According to r2SCAN, RuRh2Pt2 in Immm, orthorhombic has a G of 142 GPa, an elastic modulus (E) of 366 GPa, a Poisson ratio of 0.29, a mass per unit volume of 16.2 g/cm^3, a bulk modulus under hydrostatic loading of 289 GPa and an A^U of 0.30.
At the r²SCAN+U level, Sr2NbVO6 in I4/m, tetragonal shows an unsigned quadrupole coupling constant (QCC) of Nb of 16.0 MHz, a highest zero-field quadrupole resonance frequency of the Nb nuclei of 2.66 MHz, a V_zz at the V nucleus of -7.74 ×10²¹ V/m², an EFG asymmetry (V) of 0.00, an unsigned quadrupole coupling constant (QCC) of V of 9.73 MHz and a highest zero-field quadrupole resonance frequency of the V nuclei of 2.08 MHz.